Compound; Space group; Method; Result
Ba5CrN5; C2/m; r2SCAN; "crystallographic density Dx 4.90 g/cm^3; cohesive energy 4.35 eV per atom"
InNb₃O₉; P2₁, monoclinic; r2SCAN+rVV10; "crystallographic density Dx 5.75 g/cm^3; signed distance to the hull of all other phases (positive above) 58 meV per atom; cohesive energy 6.44 eV per atom"
CsAlBr₄; Pnma, orthorhombic; r2SCAN+rVV10; "crystallographic density Dx 3.64 g/cm^3; signed distance to the hull of all other phases (positive above) 5 meV per atom; cohesive energy 3.37 eV per atom"
Co2Sn3Se3; R-3; r2SCAN; "crystallographic density Dx 7.11 g/cm^3; signed distance to the hull of all other phases (positive above) -4 meV per atom; cohesive energy 3.70 eV per atom"